TlPS2Se2 (C2)
functional: r²SCAN
mean Tl-site bond distance (CN = 4): 2.654 Å